Computed values

pristine p(2×2) Si(100) with tilted dimers versus an amorphous Al2O3 surface with a coverage of 7.2 OH per nm², initial uptake of PH3 with no inhibitor, precursor at 10 Pa / transition-state theory on r2SCAN+rVV10 (no better than guessing on published processes) (remark: this method missed its lab check on sticking probabilities; first steps on ideal surfaces, not a film's selectivity; one patch of a glass that a learned potential made; the limits are for a further step that takes 1 s or no time; the slab has a lower form; this approach missed its lab check on selectivity; uptake on bare Si may be too low) / lower limit of the log10 uptake rate ratio (bare Si/Al2O3) at 400 °C: 8.9 / lower limit of the log10 uptake rate ratio (bare Si/Al2O3) at 500 °C: 6.4 / lower limit of the log10 uptake rate ratio (bare Si/Al2O3) at 600 °C: 4.1 / upper bound on log10 of the ratio of the uptake rate on bare Si to that on Al2O3 at 400 °C: 17.2 / upper bound on log10 of the ratio of the uptake rate on bare Si to that on Al2O3 at 500 °C: 16.0 / upper bound on log10 of the ratio of the uptake rate on bare Si to that on Al2O3 at 600 °C: 14.5